Computed values

With HSE06, we obtain for Ag$_2$AlGaS$_4$ (space group I$\bar{4}$, #82) (1/1 superlattice) a ρ of 4.252 g/cm3, a lattice parameter a of 5.752 Å and an average distance from Al to its 4 nearest neighbors of 2.260 Å. With HSE06, we obtain for LaScAg$_2$Cd$_2$P$_4$ (space group P3m1, #156) (1/1 superlattice) a ρ of 5.943 g/cm3, a mean distance to the closest neighbouring atom of 2.654 Å, a lattice parameter a of 4.200 Å, a lattice parameter c of 13.69 Å, an average distance from La to its 6 nearest neighbors of 2.970 Å and an average distance from Sc to its 6 nearest neighbors of 2.798 Å. Calculations on BiInAsP (space group R3m) (4 + 4 superlattice) with PBEsol yield a ρ of 7.633 g/cm3, a mean distance to the closest neighbouring atom of 2.799 Å, a lattice parameter a of 3.913 Å, a lattice parameter c of 84.59 Å, an average distance from As to its 6 nearest neighbors of 2.909 Å and an average distance from P to its 6 nearest neighbors of 2.829 Å. With PBEsol, we obtain for Ba$_2$MgCu$_3$Sb$_2$P$_2$ (space group Pm, #6) (2/2 superlattice) a ρ of 6.194 g/cm3, a mean distance to the closest neighbouring atom of 2.632 Å, a lattice parameter a of 8.943 Å, a b-axis lattice constant of 4.535 Å, a lattice parameter c of 10.51 Å and a conventional unit cell angle β of 90.13 °. Calculations on Sr$_4$RhAu (space group P4/mmm, #123) (1/1 superlattice) with r²SCAN yield a ρ of 5.231 g/cm3, a mean distance to the closest neighbouring atom of 3.190 Å, a lattice parameter a of 5.249 Å, a lattice parameter c of 7.494 Å, an average distance from Rh to its 8 nearest neighbors of 3.173 Å and an average distance from Au to its 8 nearest neighbors of 3.277 Å. Calculations on YGaGe (space group P2/c) (2 + 2 superlattice) with r²SCAN yield a ρ of 5.844 g/cm3, a mean distance to the closest neighbouring atom of 2.632 Å, a lattice parameter a of 6.269 Å, a b-axis lattice constant of 8.076 Å, a lattice parameter c of 10.67 Å and a conventional unit cell angle β of 103.2 °. With HSE06, we obtain for Ag$_2$ScAlO$_4$ (space group P2/c, #13) (2/2 superlattice) a ρ of 5.901 g/cm3, a mean distance to the closest neighbouring atom of 1.993 Å, a lattice parameter a of 6.386 Å, a b-axis lattice constant of 6.132 Å, a lattice parameter c of 5.256 Å and a conventional unit cell angle β of 105.9 °. Calculations on HfZrSe2Te2 (space group P3m1) (1 + 1 superlattice) with r2SCAN+D3(BJ) yield a ρ of 6.728 g/cm3, a mean distance to the closest neighbouring atom of 2.747 Å, a lattice parameter a of 3.872 Å, a lattice parameter c of 12.98 Å, an average distance from Zr to its 6 nearest neighbors of 2.794 Å and an average distance from Hf to its 6 nearest neighbors of 2.774 Å.